Within DFT (r2SCAN), Mg4In3Ga3 (I-43d) is found to have a reflectivity at 450 nm of 82 %, a reflectivity at 550 nm of 82 %, a reflectivity at 633 nm of 82 % and a reflectivity at 650 nm of 82 %. Within DFT (r2SCAN), FeTi3S6 (R-3) is found to have a mean Bader effective charge QB of Fe of 1.11 e, a mean Bader effective charge QB of Ti of 1.75 e and a mean Bader effective charge QB of S of -1.06 e. Within r2SCAN+rVV10 shifted to the HSE06 gap, La(H2PO2)3·H2O (P-1) is found to have a direct absorption onset at α = 1 μm⁻¹ of 6.95 eV, a computed absorption onset relative to the band gap of 0.07 eV, a direct absorption onset at α = 10 μm⁻¹ of 7.37 eV, an absorption coefficient at 589 nm from direct transitions of 0.00 per μm and a theoretical maximum power conversion efficiency of a 0.5 μm thick solar cell from direct absorption of 0.0 %. Within DFT (r2SCAN), Mn2CrGa (P4/mmm) is found to have a magnetic moment on the manganese atom of 3.65 Bohr magnetons, a magnetic moment on the chromium atom of -3.31 Bohr magnetons and a magnetic moment on the gallium atom of -0.07 Bohr magnetons.